Simulation summary

antimony pentaselenide (Sb2Se5) [Fdd2] by BLYP (remark: doubtful: it relaxed to a cell whose proportions differ from the given one's by over 8%) -> atomic volume 43.7 Å^3/atom